Computed values

Q: What does ωB97X-D3(BJ) give for gaseous Zn(C2H5)(CH3O)?
A: The electric dipole moment is 1.65 D.

Task: estimate the PBE0-D3(BJ) result for gaseous NbCl4(OH).
Answer: molecular dipole moment 1.42 D, ε_HOMO -9.04 eV, calculated HOMO-LUMO energy gap 4.93 eV, zero-point energy (ZPE) 49.1 kJ/mol, standard-state entropy at 298 K 406 J/(mol K) and ω of the strongest IR band (harmonic) 614 cm-1

Task: estimate the scalar-relativistic r²SCAN result for an isolated pair of neutral Na and Cs atoms (lowest electronic state found, positive if the Cs end is positive).
Answer: dipole moment at a separation of 3.25 Å 4.60 D

Q: What does ωB97X-D3(BJ) give for gaseous Si(CH2CHCH2)(CH3)3?
A: The electric dipole moment is 0.63 D.